## Ba3(BO3)As(10-12) slab (P6_3/mmc, hexagonal), different surface termination
r²SCAN+rVV10 results
remark: may be polar
specific surface energy: 1.23 J m-2